{"formula": "protonolysis reaction Al(C2H5)2(NH2)(g) + NH3(g) → Al(C2H5)(NH2)2(g) + C2H6(g)", "xc": "transition-state theory with Eckart tunneling on PBE0-D3(BJ)//ωB97X-D3(BJ)", "remark": "the same calculation in ωB97M-V missed its lab check on rates", "log₁₀[k∞(100 °C)/(cm³ molec⁻¹ s⁻¹)]": -15.7, "log₁₀[k∞(200 °C)/(cm³ molec⁻¹ s⁻¹)]": -15.2, "log₁₀[k∞(300 °C)/(cm³ molec⁻¹ s⁻¹)]": -14.7, "log₁₀[k∞(400 °C)/(cm³ molec⁻¹ s⁻¹)]": -14.4}
{"formula": "h-BN", "case": "nearest-neighbor Be_B–Be_B pair, at the measured lattice, charge 0, spin 1, about C1 symmetry, nucleus: N with 1 B at 1.42 Å and 2 Be at 1.59 to 1.60 Å, with the most spin", "xc": "DD-PBE0 on HSE06 geometries", "isotropic hyperfine parameter A_iso of ¹⁴N [MHz]": 10.1, "dipolar hyperfine coupling T of ¹⁴N (A∥ = A_iso + 2T) [MHz]": 17.7, "¹⁴N quadrupole coupling constant e²qQ/h [MHz]": 5.73, "N↑ − N↓ in the atom's Voronoi cell [electrons]": 0.723}
{"formula": "rearranged form of amorphous Si3N4 with F and NH", "case": "one impact of a neutral 50 eV Ar atom, incident at 30° from the normal, on a line that passes 0.63 Å from N 1.0 Å below the top and 1.27 Å from H 0.8 Å below the top, slab at 0 K, at the moment of the greatest force on the projectile", "xc": "r2SCAN+rVV10 on r2SCAN geometries", "remark": "not checked against measurements; one trajectory, not a mean; a learned potential made the glass", "PE vs. resting slab + distant projectile [eV]": 13.81}
{"formula": "the aqueous cleavage of the Si-Si bond of SiH3-SiH3 (a cluster model of silicon) by HF", "case": "2 further explicit waters, etchant at 1 mol/L, associative path", "xc": "PBE0-D3(BJ)/SMD//B3LYP-D4", "remark": "this method missed its lab check", "activation free energy at 25 °C (largest rise from the reactants or any earlier minimum) [kJ/mol]": 113.7, "log10 of the pseudo-first-order Eyring rate constant per bond in s⁻¹ at 25 °C and 1 mol/L etchant": -7.1}
{"formula": "hexagonal GeO2", "case": "nearest-neighbor N_O–Al_Ge pair, charge +1, spin 1/2, about C1 symmetry, nucleus: O with 2 Ge at 1.72 to 1.75 Å, 3.0 Å from the atom with the most spin", "xc": "r2SCAN on HSE06 geometries", "remark": "in a test radical the isotropic part was over 25% off the all-electron value", "isotropic ¹⁷O hyperfine constant A_iso [MHz]": -4.47, "anisotropic ¹⁷O hyperfine coupling constant b (A∥ = a + 2b) [MHz]": -2.89}
{"formula": "Ru", "sg": "Fm-3m", "case": "(001)[110] shear loading, all other σij = 0", "xc": "r2SCAN", "true shear stress at a shear strain of 1.4% [GPa]": 3.58, "true shear stress at a shear strain of 3.5% [GPa]": 8.97}
{"formula": "Cu", "sg": "Fm-3m", "case": "substitutional Co-S pair (both on Cu sites), supercell, N_sites = 108", "xc": "r2SCAN", "pair separation r(Co–S) for the most stable structure identified [angstrom]": 2.36}
{"formula": "amorphous In-Ga-Zn-O (In:Ga:Zn = 1:3:6)", "case": "O atom (bonded to 1 In, 1 Ga and 1 Zn; 3.53 Å from the defect) at an O vacancy holding one H (charge +1; as H on metal; the missing O was bonded to 3 In and 1 Zn; nearest metals In at 2.2 Å, In at 2.5 Å, Zn at 2.5 Å, In at 2.5 Å and In at 3.0 Å)", "xc": "r2SCAN", "remark": "such values missed their lab check; a learned potential made the glass", "oxygen-17 quadrupolar coupling C_Q [MHz]": 4.92, "η (EFG)": 0.76}
{"formula": "AlTi2C", "sg": "P63/mmc", "case": "He bound to the Al vacancy, He coordinated by 3 Ti", "xc": "PBEsol on rescaled r2SCAN geometries", "remark": "not checked against measurements", "binding energy of interstitial helium to the vacancy excluding ZPE (positive for attraction) [eV]": 1.80, "Eb(He–vacancy) for interstitial He (positive = bound, incl. r²SCAN ZPE) [eV]": 1.82}
{"formula": "CHCHCH* → C2H2* + CH* on Pt(111)", "xc": "harmonic transition-state theory on r2SCAN+rVV10//rev-vdW-DF2", "remark": "the same calculation in rev-vdW-DF2 missed its lab check on barriers", "base-10 logarithm of the forward reaction rate constant in s⁻¹ at 200 °C": 1.9, "base-10 logarithm of the forward reaction rate constant in s⁻¹ at 300 °C": 3.9, "base-10 logarithm of the forward reaction rate constant in s⁻¹ at 400 °C": 5.3, "log10 of the reverse rate coefficient in s⁻¹ per surface site at 300 °C, for unit coverages of the reacting species": -1.6}
{"formula": "amorphous In-Ga-Zn oxide (In:Ga:Zn = 1:4:1)", "case": "O atom (bonded to 1 In, 1 Ga and 1 Zn; 3.52 Å from the defect) at interstitial H (charge +1; as a hydroxyl; nearest metals Ga at 2.4 Å, In at 2.7 Å, Ga at 3.0 Å, Zn at 3.1 Å and Ga at 3.4 Å)", "xc": "r2SCAN", "remark": "not checked against measurements; a learned potential made the glass; without the cell's charged background, about 0.2 eV higher per unit of positive charge; with the core hole its sign may differ", "initial-state O 1s binding energy relative to the average for oxygen in the defect-free film [eV]": -0.07, "initial-state ΔBE(O 1s) vs. the same atom without the defect [eV]": 0.47}
{"formula": "NbSi2", "sg": "P6222", "case": "B bound to the Si vacancy", "xc": "r2SCAN+rVV10 on rescaled r2SCAN geometries", "remark": "not checked against measurements", "base-10 logarithm of the number of vacancies per host atom needed to bind half of the boron atoms at 100 °C": -26.3, "base-10 logarithm of the number of vacancies per host atom needed to bind half of the boron atoms at 400 °C": -15.2, "base-10 logarithm of the number of vacancies per host atom needed to bind half of the boron atoms at 800 °C": -10.1}
{"formula": "As-decorated bcc Mo Σ3(110) twist GB", "case": "0.84 nm² per solute atom", "xc": "PBEsol", "remark": "the same calculation in r2SCAN missed its lab check", "E_seg,min (from a bulk Mo substitutional site, negative if bound) [eV]": -0.29}
{"formula": "amorphous In-Ga-Zn-O (In:Ga:Zn = 3:2:1)", "case": "O atom (bonded to 2 In, 1 Ga and 1 Zn; 3.33 Å from the defect) at interstitial H (charge -1; as H on metal; nearest metals In at 1.8 Å, Ga at 2.5 Å, Zn at 2.7 Å, In at 3.0 Å and Ga at 3.1 Å)", "xc": "r2SCAN", "remark": "such values missed their lab check; a learned potential made the glass; usually not the lowest form at this charge", "oxygen-17 quadrupolar coupling C_Q [MHz]": 3.10, "η (EFG)": 0.21}
{"formula": "4H-SiC", "case": "nearest-neighbor Sc_Si–S_C pair, 4H polytype, charge +1, on the C site with 4 Si at 1.89 Å and the Si site with 4 C at 1.88 to 1.89 Å, atom: C with 3 Si at 1.82 to 1.85 Å and 1 Sc at 2.07 Å, 2.1 Å from the defect", "xc": "r2SCAN ΔSCF", "remark": "such values missed their lab check", "C 1s XPS chemical shift vs. the equivalent site in the defect-free crystal [eV]": -0.72, "ΔEB(C 1s) relative to the perfect-crystal C site average [eV]": -0.74, "initial-state C 1s binding-energy shift with respect to the corresponding site in the pristine crystal [eV]": -0.63, "final-state relaxation contribution to the C 1s BE shift from the perfect-lattice value at the same site [eV]": -0.09}
{"formula": "uncoated RuAl(110) substrate", "case": "ordered monolayer of the thiol C11H24OS (R-SH → RS* + ½ H2, R = 11-hydroxyundecyl), 5.32 molecules per square nanometre, with 2 in the computational cell", "xc": "BEEF-vdW on rev-vdW-DF2 geometries", "remark": "not checked against measurements; r2SCAN+rVV10's magnetism here may be an artefact", "monolayer formation energy per molecule from the uncoated substrate and the vapor (negative values favorable) [eV]": -2.44, "Φ_bare [eV]": 4.91}
{"formula": "ScAl", "sg": "Pm-3m", "case": "Y on Sc's site", "xc": "optB86b-vdW on r2SCAN geometries", "remark": "not checked against measurements", "solution energy of Y relative to bulk Y and bulk Sc [eV]": 0.22}
{"formula": "TiSi2", "sg": "Cmcm", "case": "Cd dissolved, chemical-potential range limited by precipitation of the pure elements or by vacancies forming spontaneously, without other compounds as competing phases", "xc": "RPBE on r2SCAN geometries", "remark": "the same calculation in r2SCAN missed its lab check", "equilibrium Ea for Si-vacancy-assisted diffusion from the ground-state site, Ti-rich [eV]": 0.69, "equilibrium activation energy for diffusion by the Si vacancy mechanism, relative to its most stable site (Si-rich limit) [eV]": 1.38}
{"formula": "a-InZnO (In:Zn = 5:1)", "case": "In atom (bonded to 6 O at 2.03 to 2.33 Å), defect-free, melt-quenched sample 7", "xc": "LAK on r2SCAN geometries", "remark": "such values missed their lab check, which had only other elements; a learned potential made the glass; the sign means little, as η is near 1", "¹¹⁵In nuclear quadrupole coupling constant (C_Q) [MHz]": 220}
{"formula": "amorphous In-Ga-Zn-O (In:Ga:Zn = 5:1:3)", "case": "H atom (neighbours In at 1.74 Å (which has 3 O), Zn at 1.98 Å (4 O), In at 2.34 Å (5 O); nearest O at 2.44 and 2.46 Å) at an O vacancy with one H 2.4 Å away (charge -1; as H on metal; the missing O was bonded to 2 In, 1 Ga and 1 Zn; the metals nearest to the vacant site are In at 1.5 Å, In at 1.8 Å, Zn at 2.6 Å, Ga at 2.9 Å and Zn at 3.7 Å)", "xc": "HSE06 on r2SCAN geometries", "remark": "such values missed their lab check, which had only other elements; a learned potential made the glass; it may ionize in a larger cell; metals trap two of the electrons, and in HSE06 such forms are almost never as stable as charge +1", "C_Q(²H) [MHz]": 0.063, "η (EFG)": 0.47}
{"formula": "normal Si–Si bond plus one extra H atom near the interface of SiO2 with strain-relaxed Si0.5Ge0.5(001)", "case": "located in Si0.5Ge0.5, interface 2 at a distance of 0.7 Å", "xc": "r2SCAN", "remark": "one site in one model; shallow levels aren't counted; the passivant doesn't stay bonded at the defect", "preferred charge state in the p-type limit (Fermi level at the Si0.5Ge0.5 VBM) [e]": 1, "thermodynamically stable charge state at EF = E_CBM in Si0.5Ge0.5 [e]": -1}
{"formula": "amorphous SiO2 surface with F at an areal density of 4.1 atoms/nm²", "case": "C atom (in CF2; bonded to 2 F, and to O and Si of the surface) of reacted CF2 (inserted into a surface Si-O bond), areal coverage of 0.69 per square nanometer", "xc": "PBEsol ΔSCF on r2SCAN+rVV10 geometries", "remark": "not checked against measurements; one small patch, and a learned potential made the glass; the surface is metastable, as it has a lower form; other products may be lower", "C 1s binding energy shift relative to C bonded to 2 F in gas-phase CF2 [eV]": -1.61}
{"formula": "tantalum adatom on magnesium (0001)", "xc": "r2SCAN+rVV10", "nearest Mg neighbor distance in the transition-state geometry of the most favorable hop [angstrom]": 2.67, "hTS of the easiest hop (zero at the clean surface's outermost atom) [angstrom]": 1.78, "adatom spin moment magnitude (Hirshfeld) at the lowest-barrier hopping saddle point [μB]": 3.26}
{"formula": "vapor-phase ligand metathesis of InCl3 with SiH(CH3)3 giving InHCl2 and SiCl(CH3)3", "xc": "PBE0-D3(BJ)//ωB97X-D3(BJ)", "remark": "not checked against measurements", "enthalpy barrier at 298 K with respect to the free reactants on the singlet potential energy surface [kJ/mol]": 39.8}
{"formula": "wurtzite AlN", "case": "nearest-neighbor H_i–Be_Al pair, net magnetization 1 μB (q = -1), 0 μB (q = -2)", "xc": "DD-r2SCAN", "remark": "one charge is never the lowest (negative U); the pair isn't bound at some charges", "ε(−1/−2) − Ev [eV]": 3.43, "Ec − ε(−1/−2) [eV]": 3.22}
{"formula": "N on O's site near the interface of amorphous HfO2 on amorphous InGaZn4O7", "case": "4.0 Å into the amorphous InGaZn4O7 from interface 2, at a site bonded to 1 Ga + 2 Zn", "xc": "TASK", "remark": "one site in one model; a metastable level in HSE06; the glass itself may hold the carrier; not converged with the cell's size; the same calculation in HSE06 missed its lab check", "Et − Ev (+3/+2), a-InGaZn4O7 [eV]": 0.67}
{"formula": "aqueous GeH(SiH3)2-OH + H3PO4 reaction (Ge–O cleavage, SiGe cluster model)", "case": "3 additional explicit water molecules, 1 M etchant, associative pathway, not the lowest path found", "xc": "ωB97M-V/C-PCM//B3LYP-D4", "remark": "this method missed its lab check", "activation free energy at 25 °C (largest rise from the reactants or any earlier minimum) [kJ/mol]": 65.7}
{"formula": "CCHCHCC* → CHCC* + CHC* on Si-terminated Mo5Si3(110)", "xc": "RPBE//rev-vdW-DF2", "transition-state energy relative to the adsorbed reactant [eV]": 1.91}
{"formula": "decomposition of Ni(CO)4* to Ni(CO)3* + CO* on the (111) face of NiSi terminated by both nickel and silicon and carrying 7.8 Ni adatoms per square nanometer", "case": "supercell area of 1.16 nm²", "xc": "harmonic transition-state theory on rev-vdW-DF2", "remark": "this method missed its lab check on clean surfaces' barriers; an adsorbed state may be short-lived; it may split as it lands; the saddle is mainly another motion than the bond's breaking; may be too fast, as any rise to the separated fragments isn't counted", "base-10 logarithm of the forward reaction rate constant in s⁻¹ at 200 °C": 11.8, "base-10 logarithm of the forward reaction rate constant in s⁻¹ at 300 °C": 11.9, "base-10 logarithm of the forward reaction rate constant in s⁻¹ at 400 °C": 12.0}
{"formula": "diffusion of the pair of substitutional B and a vacancy on Si sites in bulk C11b MoSi2", "xc": "r2SCAN", "remark": "not checked against measurements", "barrier to migration [eV]": 0.61}
{"formula": "α-Al2O3", "case": "nearest-neighbor Cu_i–La_Al pair, charge +3, spin 1, about C1 symmetry, nucleus: Al with 6 O at 1.80 to 1.98 Å and 1 Cu at 2.27 Å, 2.27 Å from the atom with the most spin", "xc": "HSE06", "remark": "the isotropic part lacks core polarization", "isotropic ²⁷Al HFCC [MHz]": -6.05, "axial part b of the aluminum-27 hyperfine interaction (A∥ = A_iso + 2b) [MHz]": 0.63}
{"formula": "amorphous Hf2Si2O5N2", "case": "reaction Si-O + NH3 → Si-NH2 + H-O of one molecule with one Si-O bond, at one 1.65 Å bond picked as typical, with the attacked Si bonded to 2 O and 2 N, and the leaving O to 1 Si and 2 Hf at angles of 85° and 133° to the bond", "xc": "r2SCAN+rVV10", "remark": "this method missed its lab check on reaction energies; a learned potential made the glass; other bonds change too; the search is unsure in glasses with a metal; includes a lasting rearrangement of the glass", "reaction Gibbs energy at 25 °C and 1 bar partial pressure of each gas [eV]": 1.91, "reaction Gibbs energy at 400 °C and 1 bar partial pressure of each gas [eV]": 2.58, "reaction Gibbs energy at 900 °C and 1 bar partial pressure of each gas [eV]": 3.42}